Simulation summary

Crystal & Functional & Remark & Activation energy from the adsorbed reactant [eV] \\
\hline
breakdown of CCHCHCHCC already adsorbed on ruthenium (0001) into CCHCHCHC* and adsorbed C & optB88-vdW//rev-vdW-DF2 & the same calculation in rev-vdW-DF2 missed its lab check & 0.81 \\